formula	symmetry	functional	average DOS within approximately ±0.4 eV of the Fermi level [states/eV per atom]	max. Γ phonon freq. (computed cell) [cm^-1]
Ti₂S₃ (titanium sesquisulfide)	Immm, orthorhombic	DFT-r2SCAN	0.592	385.7